Calculated properties

Formula & Symmetry & Method & Result \\
\hline
Ca2LaZn2 & P4/mbm & DFT (r2SCAN) & average partial charge on calcium by Bader partitioning 1.27 e; average partial charge on lanthanum by Bader partitioning 0.38 e; average partial charge on zinc by Bader partitioning -1.46 e \\
MnNiTlSe3 & P2_1/m & DFT (r2SCAN) & average partial charge on thallium by Bader partitioning 0.58 e; average partial charge on nickel by Bader partitioning 0.43 e; average partial charge on manganese by Bader partitioning 1.18 e; average partial charge on selenium by Bader partitioning -0.73 e \\
Ir6NiCr & P4/mmm & DFT (r2SCAN) & average partial charge on chromium by Bader partitioning 1.15 e; average partial charge on nickel by Bader partitioning 0.42 e; average partial charge on iridium by Bader partitioning -0.26 e \\
Sc4IrAg3 & P4/mmm & DFT (r2SCAN) & average partial charge on scandium by Bader partitioning 1.57 e; average partial charge on iridium by Bader partitioning -1.99 e; average partial charge on silver by Bader partitioning -1.43 e \\
Au6PtSc2 & C2/m & DFT (r2SCAN) & average partial charge on scandium by Bader partitioning 1.71 e; average partial charge on platinum by Bader partitioning -0.74 e; average partial charge on gold by Bader partitioning -0.45 e \\
Ru4H3BC12O12 & Cm & r2SCAN+rVV10 & average partial charge on ruthenium by Bader partitioning 0.63 e; average partial charge on hydrogen by Bader partitioning -0.39 e; average partial charge on boron by Bader partitioning 0.49 e; average partial charge on carbon by Bader partitioning 1.02 e; average partial charge on oxygen by Bader partitioning -1.18 e \\
ditantalum silicide & I4/mcm & DFT (r2SCAN) & average partial charge on tantalum by Bader partitioning 0.69 e; average partial charge on silicon by Bader partitioning -1.37 e \\
CaBO3H & P2_1 & DFT (r2SCAN) & average partial charge on calcium by Bader partitioning 1.64 e; average partial charge on hydrogen by Bader partitioning 0.62 e; average partial charge on boron by Bader partitioning 2.41 e; average partial charge on oxygen by Bader partitioning -1.56 e \\
Cr2MnGeTe6 & R3 & r2SCAN+rVV10 & average partial charge on manganese by Bader partitioning 0.91 e; average partial charge on chromium by Bader partitioning 0.99 e; average partial charge on germanium by Bader partitioning 0.45 e; average partial charge on tellurium by Bader partitioning -0.56 e \\
WEuF6 & C2/m & r2SCAN+U & average partial charge on europium by Bader partitioning 2.00 e; average partial charge on tungsten by Bader partitioning 2.59 e; average partial charge on fluorine by Bader partitioning -0.76 e \\
Sc2Pd8As & P4/mmm & DFT (r2SCAN) & average partial charge on scandium by Bader partitioning 1.67 e; average partial charge on palladium by Bader partitioning -0.44 e; average partial charge on arsenic by Bader partitioning 0.17 e \\
Ru2MgO6 & P-31m & DFT (r2SCAN) & average partial charge on magnesium by Bader partitioning 1.78 e; average partial charge on ruthenium by Bader partitioning 2.13 e; average partial charge on oxygen by Bader partitioning -1.01 e \\
Ir2FeCr & Pmmm & DFT (r2SCAN) & average partial charge on chromium by Bader partitioning 1.01 e; average partial charge on iron by Bader partitioning 0.68 e; average partial charge on iridium by Bader partitioning -0.84 e \\
VMoIr6 & P-6m2 & DFT (r2SCAN) & average partial charge on vanadium by Bader partitioning 1.40 e; average partial charge on molybdenum by Bader partitioning 1.21 e; average partial charge on iridium by Bader partitioning -0.43 e \\
Sc2Ba3O5Te & P4/mmm & DFT (r2SCAN) & average partial charge on barium by Bader partitioning 1.48 e; average partial charge on scandium by Bader partitioning 2.03 e; average partial charge on oxygen by Bader partitioning -1.42 e; average partial charge on tellurium by Bader partitioning -1.38 e \\
Y2CoAuAl4 & Amm2 & DFT (r2SCAN) & average partial charge on yttrium by Bader partitioning 1.62 e; average partial charge on cobalt by Bader partitioning -3.17 e; average partial charge on gold by Bader partitioning -3.49 e; average partial charge on aluminum by Bader partitioning 0.86 e \\
Cu4PtY & F-43m & DFT (r2SCAN) & average partial charge on yttrium by Bader partitioning 1.72 e; average partial charge on platinum by Bader partitioning -1.08 e; average partial charge on copper by Bader partitioning -0.16 e \\
GaBa2SbAs & P2_1/m & r2SCAN+rVV10 & average partial charge on barium by Bader partitioning 1.28 e; average partial charge on gallium by Bader partitioning -0.07 e; average partial charge on antimony by Bader partitioning -1.07 e; average partial charge on arsenic by Bader partitioning -1.42 e \\
SnAuLa3Se7 & P6_3 & r2SCAN+rVV10 & average partial charge on lanthanum by Bader partitioning 1.86 e; average partial charge on gold by Bader partitioning -0.15 e; average partial charge on tin by Bader partitioning 1.27 e; average partial charge on selenium by Bader partitioning -0.96 e \\
Nb4VB6 & Cmmm & DFT (r2SCAN) & average partial charge on niobium by Bader partitioning 1.07 e; average partial charge on vanadium by Bader partitioning 1.30 e; average partial charge on boron by Bader partitioning -0.93 e \\
AlPdCaGe2 & I-4m2 & DFT (r2SCAN) & average partial charge on calcium by Bader partitioning 1.39 e; average partial charge on palladium by Bader partitioning -0.81 e; average partial charge on aluminum by Bader partitioning 1.76 e; average partial charge on germanium by Bader partitioning -1.17 e \\
AgTeSe & R3m & r2SCAN+rVV10 & average partial charge on silver by Bader partitioning 0.28 e; average partial charge on tellurium by Bader partitioning 0.13 e; average partial charge on selenium by Bader partitioning -0.40 e \\
RbZr2Se6 & Immm & r2SCAN+rVV10 & average partial charge on rubidium by Bader partitioning 0.81 e; average partial charge on zirconium by Bader partitioning 1.98 e; average partial charge on selenium by Bader partitioning -0.80 e \\
Bi2Rb3Cl6F3 & P-3m1 & r2SCAN+rVV10 & average partial charge on rubidium by Bader partitioning 0.89 e; average partial charge on bismuth by Bader partitioning 1.91 e; average partial charge on chlorine by Bader partitioning -0.68 e; average partial charge on fluorine by Bader partitioning -0.81 e \\